monoclinic CsPt2In (#15)
functional: r²SCAN
crystallographic density Dx: 10.29 g/cm³
formation energy with respect to competing phases: 304 meV/atom
cohesive energy: 3.72 eV atom⁻¹
N(EF): 0.34 per eV per atom

cubic Ge3N4 (#220)
functional: r²SCAN
crystallographic density Dx: 5.77 g/cm³
formation energy with respect to competing phases: 58 meV/atom
cohesive energy: 4.50 eV atom⁻¹
experiment: Ge3N4 (rhombohedral, R-3): density 5.25 g/cm³ (pycnometry)

rhombohedral Zn2AlAsO6 (#146)
functional: r2SCAN+rVV10
crystallographic density Dx: 5.71 g/cm³
formation energy with respect to competing phases: 18 meV/atom
cohesive energy: 4.76 eV atom⁻¹

tetragonal TaMn (#129)
functional: r²SCAN
crystallographic density Dx: 12.36 g/cm³
formation energy with respect to competing phases: 163 meV/atom
cohesive energy: 5.56 eV atom⁻¹
N(EF): 0.61 per eV per atom

trigonal Cu2Ga2TaSe5 (#164)
functional: r2SCAN+rVV10
crystallographic density Dx: 6.70 g/cm³
formation energy with respect to competing phases: 177 meV/atom
cohesive energy: 4.08 eV atom⁻¹
N(EF): 0.14 per eV per atom

tetragonal FeOsO4 (#113)
functional: r²SCAN
crystallographic density Dx: 8.15 g/cm³
formation energy with respect to competing phases: 10 meV/atom
cohesive energy: 5.38 eV atom⁻¹

hexagonal Zr7N (#176), treated as non-magnetic
functional: r²SCAN
crystallographic density Dx: 6.52 g/cm³
cohesive energy: 6.09 eV atom⁻¹
N(EF): 0.532 per eV per atom

AlZrMoS5 (C2/m)
functional: r2SCAN+rVV10
crystallographic density Dx: 3.93 g/cm³
formation energy with respect to competing phases: 29 meV/atom
cohesive energy: 5.22 eV atom⁻¹

Sc2GaB2 (Pmmm)
functional: r²SCAN
crystallographic density Dx: 4.50 g/cm³
formation energy with respect to competing phases: 30 meV/atom
N(EF): 0.31 per eV per atom

Ba3Fe2Sc2Si2O5 (I4/mmm)
functional: r²SCAN
crystallographic density Dx: 5.09 g/cm³
formation energy with respect to competing phases: 62 meV/atom
cohesive energy: 5.65 eV atom⁻¹
N(EF): 0.30 per eV per atom

needle-like SrHfSe3
functional: r2SCAN+rVV10
crystallographic density Dx: 6.41 g/cm³
formation energy with respect to competing phases: 25 meV/atom
cohesive energy: 5.20 eV atom⁻¹

Fe3CoB3 (Pmc21)
functional: r²SCAN
crystallographic density Dx: 7.22 g/cm³
formation energy with respect to competing phases: 22 meV/atom
cohesive energy: 5.57 eV atom⁻¹
N(EF): 0.39 per eV per atom

monoclinic AgMn2GaTe4 (#5)
functional: r2SCAN+rVV10
crystallographic density Dx: 5.80 g/cm³
formation energy with respect to competing phases: 69 meV/atom
cohesive energy: 3.26 eV atom⁻¹

cubic Nb6BiSb (#200)
functional: r²SCAN
crystallographic density Dx: 9.81 g/cm³
formation energy with respect to competing phases: 2 meV/atom
cohesive energy: 5.63 eV atom⁻¹
N(EF): 0.32 per eV per atom

trigonal CsKCoH3 (#156)
functional: r²SCAN
crystallographic density Dx: 2.46 g/cm³
formation energy with respect to competing phases: 103 meV/atom
cohesive energy: 2.36 eV atom⁻¹
N(EF): 0.20 per eV per atom

cubic Sc3Se4 (#214)
functional: r2SCAN+rVV10
crystallographic density Dx: 4.71 g/cm³
cohesive energy: 5.30 eV atom⁻¹
N(EF): 0.399 per eV per atom

monoclinic YCu3O3 (#13)
functional: r²SCAN
crystallographic density Dx: 5.56 g/cm³
formation energy with respect to competing phases: 40 meV/atom
cohesive energy: 5.15 eV atom⁻¹

Ba2WPN5 (Pnma)
functional: r²SCAN
crystallographic density Dx: 5.53 g/cm³
formation energy with respect to competing phases: 36 meV/atom
cohesive energy: 5.35 eV atom⁻¹

orthorhombic ordered PdSe0.5S0.5 (#26), treated as non-magnetic
functional: r2SCAN+rVV10
crystallographic density Dx: 7.28 g/cm³
cohesive energy: 4.07 eV atom⁻¹

monoclinic TiVO4(NO3) (#14)
functional: r2SCAN+rVV10
crystallographic density Dx: 2.86 g/cm³
formation energy with respect to competing phases: 28 meV/atom
cohesive energy: 5.41 eV atom⁻¹

trigonal Ta9B19N25 (#143)
functional: r²SCAN
crystallographic density Dx: 8.72 g/cm³
cohesive energy: 6.90 eV atom⁻¹
N(EF): 0.159 per eV per atom

rhombohedral ZrNb2CrFe4 (#160)
functional: r²SCAN
crystallographic density Dx: 7.95 g/cm³
cohesive energy: 5.09 eV atom⁻¹
N(EF): 0.838 per eV per atom

Mo2As3 (C2/m), no spin
functional: r2SCAN+rVV10
crystallographic density Dx: 7.49 g/cm³
cohesive energy: 4.38 eV atom⁻¹
N(EF): 0.277 per eV per atom

orthorhombic ordered Na0.5Li0.5O (#67)
functional: r²SCAN
crystallographic density Dx: 2.43 g/cm³
formation energy with respect to competing phases: 122 meV/atom
cohesive energy: 3.35 eV atom⁻¹